With WC, we obtain for Ca3AsTaO7 in I4mm (remark: doubtful: it includes the strain energy of another functional's geometry) a formation enthalpy of -2.54 eV per atom. Calculations on Ca4AsNbS8 in C2/m, no. 12 with PET-MAD-S 1.6 (machine-learned potential) (remark: without LO-TO splitting) yield a maximum zone-center phonon frequency (no LO-TO splitting) of 374 cm-1. With GW (G₀W₀@PBE), we obtain for Zn2PI in P3m1, no. 156 a calculated band-gap energy of 1.69 eV. Calculations on yttrium oxyselenide in I4/mmm, no. 139 with HSE06@PBE yield a calculated minimum direct energy gap of 3.627 eV.